{"compound": "gaseous Mo(C4H6)(CO)3", "system": "name: (butadiene)tricarbonylmolybdenum", "method": "ωB97M-V//ωB97X-D3(BJ)", "Mo 4d share of the orbital emptied by vertical ionization [%]": 65, "O 2p share of the orbital emptied by vertical ionization [%]": 16, "C 2p share of the orbital emptied by vertical ionization [%]": 15, "root-mean-square radius of the orbital emptied by vertical ionization [Å]": 1.8}
{"compound": "dissociative electron ionisation of isolated CH₂FCF₃ (products: CF₃, CH₂F⁺, 2 e⁻)", "system": "parent molecule: 1,1,1,2-tetrafluoroethane", "method": "PBE0-D3(BJ)//ωB97X-D3(BJ)", "thermochemical threshold energy at 0 K [eV]": 13.12}
{"compound": "ilmenite-type silver bismuthate", "system": "r²SCAN geometry", "method": "LAK", "remark": "its Fermi surface is small, so slight doping could change this greatly", "product ρλ of resistivity and mean free path (constant mean free path, along a) [×10⁻¹⁶ Ω m²]": 243, "product ρλ of resistivity and mean free path (constant mean free path, along c) [×10⁻¹⁶ Ω m²]": 207, "product ρλ of resistivity and mean free path (constant mean free path, from the conductivity's mean over directions) [×10⁻¹⁶ Ω m²]": 230}
{"compound": "the reaction Ru(acac)* + O* → Ru* + CH3C(O)2CHC(CH3)O* on Ru(10-15)", "system": "acac: acetylacetonate", "method": "harmonic transition-state theory on r2SCAN+rVV10//rev-vdW-DF2", "remark": "the same calculation in rev-vdW-DF2 missed its lab check on barriers; a much lower path may exist", "log10 of the forward rate constant in s⁻¹ (200 °C, per site at unit coverages)": -16.4, "log10 of the forward rate constant in s⁻¹ (300 °C, per site at unit coverages)": -11.3, "log10 of the forward rate constant in s⁻¹ (400 °C, per site at unit coverages)": -7.6, "log10 of the backward rate constant in s⁻¹ (300 °C, per site at unit coverages)": -2.9}
{"compound": "amorphous SiO2 with 4.1 OH per nm²", "system": "reaction C4H10O3P* + H2O → BuPO3H2 + OH* at a full inhibitor layer of butylphosphonic acid (bound by BuPO3H2 + OH* → PC4H10O3* + H2O; 3.4 per nm²), 1.45 nm² cell, gas at 10 Pa", "method": "transition-state theory on rev-vdW-DF2//r2SCAN+rVV10", "remark": "r2SCAN+rVV10 missed its lab check on layers' densities and losses; one patch of a glass that a learned potential made; the saddle covers only part of the step; the slab has a lower form; the top comes before the co-reactant splits", "Arrhenius activation energy of the reaction from the adsorbed state (250 °C) [eV]": 1.44, "log10 of the rate constant of the reaction from the adsorbed state in s⁻¹ (250 °C)": -1.1, "log10 of the reverse rate constant in s⁻¹ (250 °C)": 3.2, "log10 of the reaction probability per collision (250 °C)": -9.8}
{"compound": "a 6-atom Co cluster on monolayer 1T-HfS2", "system": "unreacted with the surface", "method": "HSE06+D3(BJ)//r2SCAN+rVV10", "remark": "the same calculation in r2SCAN+rVV10 missed its lab check; a larger cell may hold a lower, longer shape; rests on an intact structure that is metastable against reacting with the surface; the program warned about an electronic state; the flat form isn't level", "energy of the heaped or upright form less the flat-lying form [eV]": -0.73}
{"compound": "freestanding (011)-oriented HfO₂ thin film 12 cation layers thick, cut from the ferroelectric orthorhombic Pca2_1 phase", "system": "bulk P ∥ c, clean slab", "method": "r2SCAN+rVV10", "remark": "not checked against measurements; it may have no barrier to the lower form; only metastable", "mean bond length of O bound to 2 cations (at the polarization's negative face) [Å]": 2.00, "mean Bader charge of O bound to 2 cations (at the polarization's negative face) [e]": -1.25, "mean bond length of O bound to 3 cations (at the polarization's negative face) [Å]": 2.10, "mean Bader charge of O bound to 3 cations (at the polarization's negative face) [e]": -1.31}
{"compound": "monoclinic P21/c Hf₀.₅Zr₀.₅O₂", "system": "epitaxial constraint: polar phase (011), biaxial strain -3%, orientation of lowest energy for this phase, 1 SQS, Hf₁₆Zr₁₆O₆₄", "method": "r²SCAN", "remark": "not checked against measurements", "shortest edge of the pseudocubic cell [Å]": 5.109, "middle edge of the pseudocubic cell [Å]": 5.165, "longest edge of the pseudocubic cell [Å]": 5.399}
{"compound": "thermal ALD of NiSi on Ni/Si-terminated NiSi(111) from Ni(CO)4, then SiH3N(CH3)2", "system": "doses: 10 Pa for 2 s then 100 Pa for 10 s, with 5 s purges", "method": "a mean-field microkinetic model on rev-vdW-DF2 (worse than guessing on published processes)", "remark": "this model missed its lab check; growth from the precursor alone may be false; the model has no sink for the precursor's carbon, so any that stays limits growth; saturation is unsure, as dense layers rebuild the surface; no growth of NiSi, with solid C favoured; that may be false, as this functional puts deposition too far uphill", "net Ni growth per cycle (300 °C) [atoms/nm²]": 0.00, "net Si growth per cycle (300 °C) [atoms/nm²]": 0.00, "net Ni growth per cycle (400 °C) [atoms/nm²]": 0.00, "net Si growth per cycle (400 °C) [atoms/nm²]": 0.00}
{"compound": "an isolated pair of neutral He and Tc atoms", "system": "lowest electronic state found, relative to the separate atoms", "method": "scalar-relativistic MP2", "remark": "not checked against measurements", "interaction energy (0.7 Å apart) [eV]": 69.96, "interaction energy (0.8 Å apart) [eV]": 43.10, "interaction energy (0.9 Å apart) [eV]": 27.06, "interaction energy (1 Å apart) [eV]": 17.10, "interaction energy (1.1 Å apart) [eV]": 10.87, "interaction energy (1.2 Å apart) [eV]": 7.015}
{"compound": "ferroelectric Pca2_1 Hf₀.₅Zr₀.₅O₂(111) film sandwiched between Ru(0001) electrodes under short-circuit conditions", "system": "6 cation planes thick, ordered alloy, hcp Ru strained to fit the film, abrupt single-domain model, polarization counted from cubic fluorite, with 1/4 O removed for each outermost cation at its top interface, at the top electrode", "method": "r2SCAN+rVV10", "remark": "this method missed its lab check; includes any change in the interface's bonding", "change in the electron barrier on polarization switching (pointing away from the electrode minus toward it) [eV]": -0.19, "change in the electron barrier on polarization switching (pointing away from the electrode minus toward it, scaled to a thick film) [eV]": -0.18, "effective screening length [Å]": -0.024}
{"compound": "beta-silicon nitride", "system": "O–O complex (Oᵢ–O_N), charge -1, on the N site with 3 Si at 1.73 Å, atom: O with 2 Si at 1.64 Å, part of the defect", "method": "HSE06 ΔSCF on r2SCAN geometries", "remark": "such values missed their lab check", "core-level O 1s binding-energy shift (relative to O on N's site at charge +1) [eV]": -2.80}